r²SCAN on r²SCAN+rVV10 geometries predicts that the reaction Mg-O + HF → Mg-F + H-O of one molecule with one Mg-O bond in amorphous CaMgSi2O6 (at one 1.92 Å bond picked for a low transition state, with the attacked Mg bonded to 5 O, and the leaving O to 1 Si, 1 Mg and 1 Ca at angles of 119° and 131° to the bond) (remark: the same calculation in r2SCAN+rVV10 missed its lab check on reaction energies; a learned potential made the glass; other bonds change too; the search is unsure in glasses with a metal; the molecule falls apart with no barrier; the attacked bond doesn't fully break) has a reaction energy (from the free gas and the empty glass, negative if favourable) of -1.40 eV.
rev-vdW-DF2 gives Ir(cod)(Cp)* + O* → Ir(cyclo[CH₂CH₂CHCHCH₂CHCHCH])(Cp)* + OH* on Ir(100) (cod: 1,5-cyclooctadiene) (remark: this method puts whole depositions too far uphill; an adsorbate's ring lies on the surface, and has nearly left its metal) a reaction energy (each species adsorbed separately) of -3.35 eV.
HSE06-D3(BJ)//r²SCAN+rVV10 with a ωB97M-V cluster correction gives the reaction N-H* + MgCp2 → N-Mg(C5H5)* + CpH (first ligand exchange) on α-cristobalite SiO2(101) with 4.9 NH2 per nm² (1.63 nm² cell) (remark: not checked against measurements; the surface is metastable, as it has a lower form) a reaction energy (from the separated reactants to the separated products) of -0.31 eV, a reaction energy (from the separated reactants to the adsorbed products, before desorption) of -0.59 eV and a desorption energy of the gaseous product of 0.27 eV.
optB88-vdW//rev-vdW-DF2 gives the reaction SiH2OCH(CH3)2* → SiHOCH(CH3)2* + H* on Si/Ti-terminated C54-TiSi2(131) (axes a < b < c) (remark: not checked against measurements) a reaction energy (each species adsorbed separately) of 0.10 eV.
rev-vdW-DF2 gives the surface reaction HCl* + O* → OH* + Cl* on the Si/Ti-terminated Ti₅Si₃(0001) surface (remark: not checked against measurements; the program warned about an electronic state; an adsorbed atom has sunk below the surface) a reaction energy (each species adsorbed separately) of -1.23 eV.
rev-vdW-DF2 predicts that the elementary step CoCl₂* + SiCl₃* → CoCl* + SiCl₄* on Co/Si-terminated CoSi₂(110) (remark: this method puts whole depositions too far uphill) has a reaction energy (each species adsorbed separately) of 0.13 eV.
optB88-vdW//rev-vdW-DF2 predicts that the dissociation of adsorbed CH₂NH to adsorbed CH₂ and NH on Si-terminated HfSi(210) (lattice constants b < c < a) (remark: not checked against measurements) has a reaction energy (each species adsorbed separately) of -1.07 eV.
ωB97M-V//r²SCAN+rVV10 predicts that the reaction Cl* + H* → HCl(g) (recombinative desorption) at two bonded surface atoms (Ga-Cl and As-H) on otherwise clean GaAs(110) (1.35 nm² cell) (remark: not checked against measurements) has a reaction energy (to the separated products) of 1.32 eV, a reaction energy (to the adsorbed products, before desorption) of 0.98 eV and a desorption energy of the gaseous product of 0.35 eV.
rev-vdW-DF2//r²SCAN+rVV10 predicts that the reaction Bi (adatom) + Si (top layer) → Bi (top layer) + Si (adatom) (an adatom's exchange into the top layer) on clean Si(001)-2x1 (slab model with a 2.36 nm² lateral cell) (remark: not checked against measurements) has a reaction energy of -0.13 eV.
rev-vdW-DF2 on r²SCAN+rVV10 geometries predicts that the reaction Sn-O + H2 → Sn-H + H-O of one molecule with one Sn-O bond in SnO₂ (amorphous) (lowest-lying among such bonds considered) (remark: the same calculation in r2SCAN+rVV10 missed its lab check on reaction energies; a learned potential made the glass; the search is unsure in glasses with a metal; reducing the cations instead may be far more favourable; the attacked bond doesn't fully break) has a reaction energy (from the free gas and the empty glass, negative if favourable) of -0.67 eV.
r²SCAN on r²SCAN+rVV10 geometries predicts that the reaction Si-C + CH3OH → Si-OCH3 + H-C of one molecule with one Si-C bond in non-crystalline SiOCN with 11 atom % H (represented by Si₄₀O₄₀N₁₈C₁₀H₁₄) (one typical bond, r = 1.84 Å, θ(Si–C–X) = 105°/109°/114°, nearest neighbors of attacked Si: 1 O and 3 C, of leaving C: 2 H and 2 Si) (remark: the same calculation in r2SCAN+rVV10 missed its lab check on reaction energies; the glass is a bond-switching model) has a reaction energy (from the free gas and the empty glass, negative if favourable) of 1.01 eV.
PBE0-D3(BJ) on r²SCAN+rVV10 geometries predicts that the reaction Al-O + HCl → Al-Cl + H-O of one molecule with one Al-O bond in Zr₂Al₂O₇ (amorphous) (lowest-lying among such bonds considered) (remark: the same calculation in r2SCAN+rVV10 missed its lab check on reaction energies; a learned potential made the glass; the search is unsure in glasses with a metal; the attacked bond doesn't fully break) has a reaction energy (from the free gas and the empty glass, negative if favourable) of -0.32 eV.
rev-vdW-DF2 predicts that HCN* → CN* + H* on Al-precovered Al/Ir-terminated IrAl(110) (15.6 Al/nm²) (slab area 1.02 × 10⁻¹⁴ cm² per cell) (remark: not checked against measurements; the surface itself rearranges) has a reaction energy (each species adsorbed separately) of 0.90 eV.
optB88-vdW//rev-vdW-DF2 gives HCOOH* dissociation into HCO* and OH* on Mo(110) with 10.7 preadsorbed CO per nm² (slab area 1.12 × 10⁻¹⁴ cm² per cell) (remark: not checked against measurements) a reaction energy (each species adsorbed separately) of -0.80 eV.
r²SCAN on r²SCAN+rVV10 geometries predicts that the reaction Ta-N + HCl → Ta-Cl + H-N of one molecule with one Ta-N bond in Ta₃N₅ (amorphous) (site-averaged over 3 representative bonds) (remark: the same calculation in r2SCAN+rVV10 missed its lab check on reaction energies; a learned potential made the glass; the search is unsure in glasses with a metal; many such bonds gave no path; at some sites the attacked bond doesn't fully break) has a reaction energy (from the free gas and the empty glass, negative if favourable) of 1.97 eV.
ωB97M-V//r²SCAN+rVV10 predicts that the ligand transfer F* + B(CH3)3 → CH3* + BF(CH3)2, which hands CH3 to a top Al atom (originally bonded to 3 O and 3 F) on fluorinated α-Al₂O₃(0001) with 15.3 F/nm² (periodic surface cell, 1.37 nm² in area) (remark: not checked against measurements; a surface atom is also pulled from its site) has a reaction energy (from the separated reactants to the adsorbed products, before desorption) of 1.91 eV.